DFT results

At the DFT-r2SCAN level, Sc6Pt5In (Cmmm) shows a shear modulus of 35.5 GPa, a Young's modulus of 97.6 GPa, a Poisson ratio of 0.37, a density of 10.2 g/cm³, a hydrostatic bulk modulus of 130 GPa and a universal anisotropy index of 0.54. At the DFT-r2SCAN level, ordered Hf$_{0.5}$Ti$_{0.5}$Si (Pmn2$_{1}$) shows a resistivity times mean free path along worst axis of 35.3 ×10⁻¹⁶ Ω m². According to DFT-r2SCAN, AuMg$_{3}$ (P6$_{3}$cm) has an interband ε2 (3 eV) of 8.9 and an interband ε2 (5 eV) of 2.1. At the DFT-r2SCAN level, Ga$_{2}$CuSrSi (Imm2) shows an elastic constant (C11) of 132 GPa, an elastic constant (C12) of 38.1 GPa, an elastic constant (C13) of 47.7 GPa, an elastic constant (C22) of 134 GPa, an elastic constant (C23) of 37.9 GPa and an elastic constant (C33) of 144 GPa. According to DFT-HSE06, Y6PtO12 (R-3) has a sizes of the largest moments within atomic spheres (Pt) of 0.70 μB and a sizes of the largest moments within atomic spheres (O) of 0.21 μB. According to DFT-r2SCAN, PuLi$_{2}$AsN (I4/mcm) has a volume of 15.6 Å³ per atom. According to DFT-r2SCAN, 99Ru Mössbauer spectroscopy of Ga$_{2}$Ru$_{2}$Y$_{2}$C (C2/m) has an isomer shift against Ru metal (Ru) of -0.13 mm/s, a quadrupole coupling (Ru) of -0.05 mm/s, a field gradient Vzz (Ru) of -0.65 ×10²¹ V/m² and a field gradient's asymmetry (Ru) of 0.53. According to DFT-r2SCAN, Pd$_{3}$CaB (P2$_{1}$/m) has a calculated band gap of 0.00 eV. At the DFT-r2SCAN level, GaPd$_{5}$Y (P4/mmm) shows a permittivity at 633 nm (ε1) of 9.4 and a permittivity at 633 nm (ε2) of 23. At the r2SCAN+U level, CoKCs$_{2}$F$_{6}$ (Immm) shows a quadrupole coupling size (K) of 0.406 MHz, a highest NQR line (K) of 0.214 MHz, a field gradient Vzz (Co) of 23.6 ×10²¹ V/m², a field gradient's asymmetry (Co) of 0.09, a quadrupole coupling size (Co) of 240 MHz and a highest NQR line (Co) of 51.3 MHz. At the DFT-r2SCAN level, Ti2Ir3In2 (R-3m) shows an interband ε2 (3 eV) of 23 and an interband ε2 (5 eV) of 11. At the DFT-r2SCAN level, RuGaSr$_{2}$O$_{6}$ (Fm$\bar{3}$m) shows a mean Bader basin volume (Sr) of 15.5 Å³, a mean Bader basin volume (Ga) of 6.5 Å³, a mean Bader basin volume (Ru) of 9.4 Å³ and a mean Bader basin volume (O) of 12.0 Å³.